{"compound": "antifluorite lithium selenide", "system": "(111) face, slab thickness = 6.9 Å", "method": "r²SCAN", "surface energy σ [J/m^2]": 0.34}
{"compound": "hcp Zn", "space_group": "P63/mmc", "system": "(0001) surface, 11.6 Å film", "method": "revPBE", "remark": "doubtful: it includes the strain energy of another functional's geometry", "surface energy σ [J/m^2]": 0.13, "experiment": "surface energy = 0.575 J/m² (hcp, single crystal, (0001) face, cleavage)"}
{"compound": "ullmannite-type NiSbSe", "system": "(001) face, slab thickness = 9.0 Å", "method": "PBEsol", "surface energy σ [J/m^2]": 0.62}
{"compound": "CuNi", "space_group": "P4/mmm", "system": "(110) surface, 3.5 Å film", "method": "MEAM (force field)", "surface energy σ [J/m^2]": 1.61}
{"compound": "Y2Sc3N5", "space_group": "C2/m", "system": "(100) surface, 19.0 Å film", "method": "PBEsol", "surface energy σ [J/m^2]": 2.85}
{"compound": "Ga3AsSb2", "space_group": "Imm2", "system": "(010) surface, 19.3 Å film", "method": "LDA", "remark": "doubtful: it includes the strain energy of another functional's geometry", "surface energy σ [J/m^2]": 0.65}
{"compound": "β-gallium oxide", "system": "(100) face, slab thickness = 17.9 Å", "method": "MACE-MPA-0 (machine-learned potential)", "surface energy σ [J/m^2]": 0.44}
{"compound": "ordered Hf0.25Ti0.75", "space_group": "P6_3/mmc, hexagonal", "system": "(0001) face, slab thickness = 7.0 Å", "method": "PBEsol", "surface energy σ [J/m^2]": 2.10}
{"compound": "V2CAs MAX phase", "system": "(11-20) face, slab thickness = 7.7 Å", "method": "SevenNet-0 (machine-learned potential)", "surface energy σ [J/m^2]": 1.96}
{"compound": "layered lithium cobalt oxide", "system": "(11-20) face, slab thickness = 8.4 Å", "method": "MACE-MPA-0 (machine-learned potential)", "surface energy σ [J/m^2]": 1.40}
{"compound": "Cs5Sr2Sb3", "space_group": "I4/mmm, tetragonal", "system": "(100) face, slab thickness = 8.8 Å", "method": "r²SCAN", "remark": "doubtful: it includes the strain energy of another functional's geometry", "surface energy σ [J/m^2]": 0.31}
{"compound": "chalcopyrite silver indium sulfide", "system": "(110) face, slab thickness = 6.3 Å", "method": "PBE", "surface energy σ [J/m^2]": 0.34}
{"compound": "In2Ga3P2As3", "space_group": "Imm2", "system": "(010) surface, 4.1 Å film", "method": "PET-OMat-S (machine-learned potential)", "surface energy σ [J/m^2]": 0.44}
{"compound": "Cd3ZnS2Se2", "space_group": "Cm, monoclinic", "system": "(010) face, slab thickness = 8.3 Å", "method": "PBEsol", "surface energy σ [J/m^2]": 0.34}
{"compound": "RuCuAl4", "space_group": "P4/mmm, tetragonal", "system": "(101) face, slab thickness = 10.0 Å", "method": "PET-OMAD-S (machine-learned potential)", "surface energy σ [J/m^2]": 1.23}
{"compound": "B2NP", "space_group": "R3m, rhombohedral", "system": "(11-20) face, slab thickness = 8.7 Å", "method": "SevenNet-l3i5 (machine-learned potential)", "surface energy σ [J/m^2]": 0.05}
{"compound": "CdZnSSe", "space_group": "P3m1, trigonal", "system": "(11-20) face, slab thickness = 8.2 Å", "method": "PBE", "surface energy σ [J/m^2]": 0.17}
{"compound": "chromium monoboride", "space_group": "Cmcm, orthorhombic", "system": "(001) face, slab thickness = 7.2 Å", "method": "LDA", "remark": "doubtful: it includes the strain energy of another functional's geometry", "surface energy σ [J/m^2]": 4.59}
{"compound": "Na4TlCl4Br", "space_group": "R-3m, rhombohedral", "system": "(11-20) face, slab thickness = 8.1 Å", "method": "PET-OMAD-S (machine-learned potential)", "surface energy σ [J/m^2]": 0.28}
{"compound": "Ta3CN2", "space_group": "Amm2, orthorhombic", "system": "(010) face, slab thickness = 18.3 Å", "method": "PET-OMAD-S (machine-learned potential)", "surface energy σ [J/m^2]": 3.18}
{"compound": "nickel monosilicide", "space_group": "Pmmn, orthorhombic", "system": "(100) face, slab thickness = 7.4 Å", "method": "PBEsol", "surface energy σ [J/m^2]": 1.83}
{"compound": "BaSrNF", "space_group": "R3m, rhombohedral", "system": "(11-20) face, slab thickness = 3.8 Å", "method": "PBE", "surface energy σ [J/m^2]": 0.47}
{"compound": "ordered ZnS0.5Se0.5", "space_group": "P6_3mc, hexagonal", "system": "(10-10) face, slab thickness = 10.3 Å", "method": "r²SCAN", "remark": "doubtful: it includes the strain energy of another functional's geometry", "surface energy σ [J/m^2]": 0.53}
{"compound": "ordered CdSe0.2Te0.8", "space_group": "R3m, rhombohedral", "system": "(010) face, slab thickness = 9.1 Å", "method": "LDA", "remark": "doubtful: it includes the strain energy of another functional's geometry", "surface energy σ [J/m^2]": 0.34}
{"compound": "chalcopyrite lithium indium telluride", "system": "(110) face, slab thickness = 11.5 Å", "method": "SCAN", "remark": "doubtful: it includes the strain energy of another functional's geometry", "surface energy σ [J/m^2]": 0.34}
{"compound": "ordered TiSe0.5S0.5", "space_group": "Imm2, orthorhombic", "system": "(100) face, slab thickness = 8.2 Å", "method": "rev-vdW-DF2", "remark": "doubtful: it includes the strain energy of another functional's geometry", "surface energy σ [J/m^2]": 1.67}
{"compound": "hexagonal gallium phosphide", "system": "(10-10) face, slab thickness = 6.7 Å", "method": "PBE+D3(BJ)", "remark": "doubtful: it includes the strain energy of another functional's geometry", "surface energy σ [J/m^2]": 0.86, "experiment": "GaP (zinc-blende, F-43m): surface energy = 1.9 J/m² ((110) face)"}
{"compound": "TaW2Ge2Si4", "space_group": "Cm", "system": "(010) surface, 6.9 Å film", "method": "MACE-MPA-0 (machine-learned potential)", "surface energy σ [J/m^2]": 1.65}
{"compound": "zinc oxide", "space_group": "F-43m, cubic", "system": "(110) face, slab thickness = 8.2 Å", "method": "rigid-ion Morse (force field)", "surface energy σ [J/m^2]": 1.29}
{"compound": "β-AgMgSb", "space_group": "P4/nmm", "system": "(100) surface, 6.7 Å film", "method": "MACE-MPA-0 (machine-learned potential)", "surface energy σ [J/m^2]": 0.52}
{"compound": "FePdSi4", "space_group": "R-3m", "system": "(11-20) surface, 3.8 Å film", "method": "SevenNet-l3i5 (machine-learned potential)", "surface energy σ [J/m^2]": 1.40}
{"compound": "manganese ditelluride", "space_group": "Pa-3, cubic", "system": "(001) face, slab thickness = 12.8 Å", "method": "PET-OMat-S (machine-learned potential)", "surface energy σ [J/m^2]": 0.52}